Computed values

| Formula | System | Functional | Remark | Segregation energy from a substitutional site in bulk Cu (negative if bound) (most stable site) [eV] |
|---|---|---|---|---|
| Ta-doped Σ9 (114)[11̄0] symmetric tilt grain boundary of fcc Cu | one solute atom per 1.08 nm² | PBEsol | the same calculation in r2SCAN missed its lab check | -0.60 |